compound & space group & system & functional & remark & result \\
\hline
Al & Fm-3m & cleavage fracture on a (111) plane decorated with Pb_Al substitutional defects, 3.63 Pb atoms/nm² (1 per 4 primitive surface cells), charge-neutral supercell, cleaved between atomic layers 2.30 Å apart & r2SCAN & - & rigid separation energy (at a rigid opening of 0.25 Å) 0.096 J/m²; rigid separation energy (at a rigid opening of 0.45 Å) 0.250 J/m²; rigid separation energy (at a rigid opening of 0.65 Å) 0.411 J/m²; rigid separation energy (at a rigid opening of 0.9 Å) 0.591 J/m²; rigid separation energy (at a rigid opening of 1.4 Å) 0.864 J/m²; rigid separation energy (at a rigid opening of 2.2 Å) 1.108 J/m² \\
stack of orthorhombic Hf0.5Zr0.5O2 between W(001) electrodes & - & - & LAK & one small model of the interface & number of Bader electrons gained by the electrode per interface area -1.98 per nm² \\
NiAl(110) (clean surface) & - & reaction MoO2Cl2 → MoOCl2* + O*, in-plane cell area 0.92 nm², pressure of the gas 10 Pa & transition-state theory on optB88-vdW//r²SCAN+rVV10 & r2SCAN+rVV10 missed its lab check on sticking probabilities; a structure isn't fully relaxed; other bonds change too; with estimated vibrations & log10 of the rate constant of the reaction from the adsorbed state in s⁻¹ (250 °C) 6.1 \\
gas-phase reaction CaCp2 + H2O → CaCp(OH) + CpH & - & - & transition-state theory on CCSD(T)//PBE0-D3(BJ) & not checked against measurements; the saddle lies below the separated products; the barrier from the reactants' complex may be much higher & log10 of the rate per molecule in s⁻¹ under 100 Pa of the co-reactant (200 °C) 0.3; log10 of the rate per molecule in s⁻¹ under 100 Pa of the co-reactant (300 °C) 0.8; log10 of the rate per molecule in s⁻¹ under 100 Pa of the co-reactant (400 °C) 1.2 \\
lutetium-doped wurtzite GaN (33.3% of cation sites) & - & (0001) film, equibiaxial strain +1%, one SQS realization, cell contents Ga$_{32}$Lu$_{16}$N$_{48}$ & r²SCAN+rVV10 & - & volume per cation site 25.92 Å³; c/a ratio 1.535; mean internal parameter u 0.3924; mean in-plane stress (positive if tensile) 2.6 GPa \\
the reaction CHCHCHCHCHO* → CHCHCCHCHO* + H* on Cu(111) & - & - & harmonic transition-state theory on RPBE//rev-vdW-DF2 & - & log10 of the forward rate constant in s⁻¹ (200 °C) 4.0; log10 of the forward rate constant in s⁻¹ (300 °C) 5.7; log10 of the forward rate constant in s⁻¹ (400 °C) 6.9; log10 of the backward rate constant in s⁻¹ (300 °C, per site at unit coverages) 9.0 \\
Al(N(CH3)2)2(EtCp) adsorbed on Al/Co-terminated CoAl(110) & - & - & rev-vdW-DF2 & - & Al-C bond length within the adsorbate 2.14 Å; longest Al-N bond length within the adsorbate 1.93 Å; longest C-N bond length within the adsorbate 1.48 Å \\
two-atom system of uncharged Ne and Zr in free space & - & lowest electronic state identified & scalar-relativistic r²SCAN & - & highest occupied orbital energy (1.8 Å apart) -3.43 eV; highest occupied orbital energy (2 Å apart) -2.71 eV; highest occupied orbital energy (2.2 Å apart) -2.90 eV; highest occupied orbital energy (2.4 Å apart) -3.02 eV; highest occupied orbital energy (2.6 Å apart) -3.10 eV; highest occupied orbital energy (2.8 Å apart) -3.14 eV \\
BaZrO$_3$ with the perovskite structure & - & monodomain I4/mcm phase under 0% (001) epitaxial strain, pseudocubic axes chosen so that a ≤ b, 0 K, lattice vectors fixed & r²SCAN+rVV10 with PBEsol's Born charges and ε∞ & not checked against measurements; its symmetry isn't settled & mean static permittivity 48.9; static permittivity normal to the film 48.3; static permittivity along a 49.2; static permittivity along b 49.2; static permittivity along c 48.3 \\
Au on S's site in free-standing monolayer 2H-WS2 & - & - & HSE06 & such values missed their lab check & transition level above valence band (+1/0) 1.01 eV; transition level below conduction band (+1/0) 1.36 eV; transition level relative to the vacuum level (+1/0) -5.11 eV; transition level above valence band (0/-1) 2.06 eV; transition level below conduction band (0/-1) 0.30 eV; transition level relative to the vacuum level (0/-1) -4.05 eV \\
amorphous In-Ga-Zn-O (In:Ga:Zn = 1:3:6) & - & O atom (bonded to 1 Ga and 3 Zn at 1.89 to 2.05 Å), pristine structure from quench run 2 & r²SCAN with semicore states & such values missed their lab check; a learned potential made the glass & quadrupole coupling C_Q of ¹⁷O -1.88 MHz \\
dissociation of adsorbed N$_2$H$_4$ into adsorbed NH$_2$NH and H on Ru(0001) with 1.9 preadsorbed Cp ligands per nm² & - & periodic surface cell of 1.59 square nanometres & harmonic transition-state theory on r²SCAN+rVV10//rev-vdW-DF2 & the same calculation in rev-vdW-DF2 missed its lab check on clean surfaces' barriers; any barrier to entering the layer is left out & log10 of the reaction probability per collision from the gas (300 °C, if the layer doesn't block it) 0.0 \\
amorphous In-Ga-Zn-O (In:Ga:Zn = 4:2:3) & - & O atom (bonded to 2 In, 1 Ga and 1 Zn; 2.92 Å from the defect) at an O vacancy holding one H (charge -1; as H on metal; the missing O was bonded to 2 In and 2 Zn; nearest metals Zn at 1.8 Å, Zn at 1.9 Å, In at 2.1 Å, In at 2.5 Å and Zn at 3.6 Å) & r2SCAN & such values missed their lab check; a learned potential made the glass; it may ionize in a larger cell; metals trap two of the electrons, and in HSE06 such forms are almost never as stable as charge +1 & quadrupole coupling C_Q of ¹⁷O -2.31 MHz; field-gradient asymmetry η 0.68 \\
monoclinic HfO$_2$ & P2$_1$/c & Hg-on-Hf substitution, spin-polarized, total moment 0 μB at charge state 0 and 1 μB at charge state -1 & DD-r²SCAN & - & mass-weighted displacement ΔQ between the charge states (0/-1) 5.60 amu^½ Å; largest displacement of an atom between the charge states (0/-1) 0.87 Å \\
α-cristobalite SiO$_2$(101) with 4.9 single Si-OH groups per nm² & - & reaction O-SiMe3* + SiCl4 → O-SiCl3* + SiMe3Cl (inhibitor's displacement; following O-H* + SiMe3(NMe2) → O-SiMe3* + HNMe2; the grafted Si is bonded to one O of the surface), 1.63 nm² simulation cell & transition-state theory on RPBE//r²SCAN+rVV10 & not checked against measurements & log10 of the rate of crossing the barrier in s⁻¹ (from the gas at 1 Torr, per free site, 100 °C) -57.4; log10 of the rate of crossing the barrier in s⁻¹ (from the gas at 1 Torr, per free site, 200 °C) -45.4; log10 of the rate of crossing the barrier in s⁻¹ (from the gas at 1 Torr, per free site, 300 °C) -37.6; log10 of the rate of crossing the barrier in s⁻¹ (from the gas at 1 Torr, per free site, 400 °C) -32.0 \\
amorphous-phase Ga$_2$O$_3$ & - & O atom (of a hydroxyl; neighbours Ga at 1.92 Å (which has 5 O), Ga at 1.99 Å (6 O); H at 0.972 Å; 0.97 Å from the defect) at interstitial H (charge -1; as a hydroxyl; nearest metals Ga at 2.3 Å, Ga at 2.5 Å, Ga at 2.6 Å, Ga at 2.9 Å and Ga at 3.2 Å) & LAK ΔSCF on r²SCAN geometries & a learned potential made the glass; metals trap two of the electrons, and in HSE06 such forms are almost never as stable as charge +1; includes a lasting rearrangement of the glass; without the cell's charged background, about 0.2 eV higher per unit of positive charge & core-level O 1s binding-energy shift (relative to its element's mean in the defect-free film) 1.10 eV \\
non-crystalline Ta$_2$O$_5$ with 4.7 surface OH groups per square nanometer & - & reaction O-H* + MoO2Cl2 → O-MoO2Cl* + HCl at a full inhibitor layer of acetic acid (bound by AcOH + OH* → C2H3O2* + H2O; 3.9 per nm²), less one molecule per cell,, 1.27 nm² periodic slab model & r²SCAN+rVV10 & not checked against measurements; one patch of a glass that a learned potential made; other bonds change too; the slab has a lower form & reaction energy (from the separated reactants to the adsorbed products) -1.07 eV; reaction energy (from the separated reactants to the separated products) -0.68 eV \\
bare TiN(100) surface versus an amorphous SiO$_2$ surface with 4.1 OH per nm² & - & initial uptake of tricarbonyl(trimethylenemethane)ruthenium after the inhibitor hexafluoroacetylacetone (enol) (100 Pa; a full layer wherever it stays), precursor gas at 10 Pa & transition-state theory on r²SCAN+rVV10 (no better than guessing on published processes) & this method missed its lab check on sticking probabilities; first steps on ideal surfaces, not a film's selectivity; one patch of a glass that a learned potential made; the reference surface relaxed to a lower form; the slab has a lower form; this approach missed its lab check on selectivity; uptake on TiN(100) may be too low & log10 of the uptake rate on TiN(100) over that on SiO2 (150 °C) -37.4 \\
bcc W Σ3 (112)[1-10] symmetric tilt grain boundary containing N solute & - & solute coverage of one atom per 0.74 nm² & RPBE & only its sign in r2SCAN was checked against measurements & Rice-Wang change in the work of separation per solute atom (negative if embrittling) (solute at its most stable site on either fracture surface) -1.33 eV \\
amorphous In-Ga-Zn-O (In:Ga:Zn = 2:1:1) & - & In atom (bonded to 5 O and 1 H; to 6 O without the defect; 2.36 Å from the defect) at an O vacancy holding two H (charge +2; as one H on metal and a hydroxyl; the missing O was bonded to 3 In and 1 Zn; nearest metals Zn at 1.8 Å, In at 2.1 Å, In at 2.4 Å, In at 2.4 Å and Ga at 3.8 Å) & r2SCAN & such values missed their lab check, which had only other elements; a learned potential made the glass & quadrupole coupling C_Q of ¹¹⁵In 308 MHz; field-gradient asymmetry η 0.32 \\
the gas-phase reaction CH3C(CH2)NH2 → CH2CCH2 + NH3 & - & - & r²SCAN-D4//PBE0-D3(BJ) & not checked against measurements & reaction enthalpy at 298 K 133.5 kJ/mol \\
gaseous HfF3(NH3) & - & name: amminetrifluorohafnium & binary-encounter-Bethe (BEB) theory on Hartree-Fock orbitals with an ωB97M-V threshold & not checked against measurements; Hartree-Fock's electronic state may differ from DFT's & peak total electron-impact ionization cross section 9.37 Å²; electron energy at the peak of the ionization cross section 100 eV \\
thermal ALD of Mo on Mo(110) from Mo(PhMe)2, then O2, then CH3OH & - & doses: 10 Pa for 2 s then 100 Pa for 10 s then 100 Pa for 10 s, with 5 s purges & a mean-field microkinetic model on r²SCAN+rVV10//rev-vdW-DF2 (worse than guessing on published processes) & this model missed its lab check; the model has no sink for the precursor's carbon, so any that stays limits growth; saturation is unsure, as dense layers rebuild the surface; no growth of Mo, with solid MoO2 favoured; that may be false, as this functional puts deposition too far uphill; the lack of growth may be false, as a ligand can't leave in the model & net Mo growth per cycle (200 °C) 0.012 atoms/nm² \\
polar Pca2₁ phase of Hf$_{0.5}$Zr$_{0.5}$O$_2$ with 6.25 cat.% Gd and compensating vacancies on 1.56% of O sites & - & uniform switching through the tetragonal structure, (001) film, ε$_{biax}$ = -1%, one quasirandom Hf$_{15}$Zr$_{15}$Gd$_2$O$_{63}$ cell & r²SCAN+rVV10 & 4f levels left out & volume per cation site (at the transition state) 33.49 Å³; calculated band gap (at the transition state) 4.10 eV \\
a-InGaZnO$_4$ model prepared by cooling at 3 K/ps & - & O atom (bonded to 1 In and 2 Ga at 1.82 to 2.22 Å), pristine structure from quench run 8 & r²SCAN with semicore states & such values missed their lab check; a learned potential made the glass & quadrupole coupling C_Q of ¹⁷O 5.00 MHz \\
EtCp* + O* → cyclo[C(CHCH$_3$)CHCHCHCH]* + OH* on Ir(211) & - & - & r²SCAN+rVV10//rev-vdW-DF2 & the same calculation in rev-vdW-DF2 missed its lab check & activation barrier from the separately adsorbed reactants 1.75 eV \\
gas-phase dissociation SiMe2(OH)2 → SiMe2(OH) + OH & - & - & B2GP-PLYP-D3(BJ)//ωB97X-D3(BJ) & not checked against measurements & bond dissociation energy at 0 K 5.69 eV \\
wurtzite ZnO & P63mc & Ta on Zn's site, charge +3, no free-carrier scattering, averaged over directions & HSE06 (partly with r²SCAN force constants) + T-matrix and Boltzmann transport & the same calculation in r2SCAN missed its lab check on dopants that give free carriers; the defect's scattering is probably a little low & threshold defect concentration (lowering the lattice thermal conductivity at 300 K by 10%) 3.7e+18 cm⁻³; threshold defect concentration (lowering the lattice thermal conductivity at 300 K by 50%) 6.2e+19 cm⁻³ \\
amorphous Hf2Si2O5N2 & - & reaction Si-N + HF → Si-F + H-N of one molecule with one Si-N bond, at one 1.7 Å bond picked as typical, with the attacked Si bonded to 2 O and 2 N, and the leaving N to 3 Si at angles of 122° and 123° to the bond & r²SCAN+rVV10 & a learned potential made the glass; the attacked bond doesn't fully break; a higher saddle may lie on the way & calculated gap of the cell at Γ (at the transition state) 3.25 eV \\
solid Hf(C8H13O3)4 (C8H13O3 has SMILES CC([O-])=CC(=O)OC(C)(C)C) & - & molecular crystal, space group I41/a, 2 formula units per primitive cell, hypothetical packing copied from the Zr analogue & r²SCAN-D4//rev-vdW-DF2 & the same calculation in rev-vdW-DF2 missed its lab check on differences between like compounds; melting and decomposition are ignored; this method overstates metal-organics' vapor pressures, on average over tenfold; a very soft mode may overstate the entropy and pressure & log10 of the vapor pressure in Pa (25 °C) -8.0; log10 of the vapor pressure in Pa (200 °C) 2.9; log10 of the vapor pressure in Pa (250 °C) 4.7; log10 of the vapor pressure in Pa (300 °C) 6.2; sublimation temperature at a vapor pressure of 1 Torr 453 K \\
gas-phase ion-pair formation e⁻ + GaMe2(O2CH) → GaMe(O2CH)⁺ + CH3⁻ + e⁻ & - & - & CCSD(T)//ωB97X-D3(BJ) & not checked against measurements & thermochemical threshold energy at 0 K 10.01 eV \\
otherwise Cl-covered Si(001)-2×1 & - & reaction SiH2Cl2(g) → SiH2Cl* + Cl* (dissociative adsorption) at the two atoms of one dimer (bare Si and bare Si), 2.36 nm² cell & RPBE//r²SCAN+rVV10 & not checked against measurements & adsorption energy before reaction (negative if bound) 0.06 eV; reaction energy (from the separated reactants to the product) -1.26 eV \\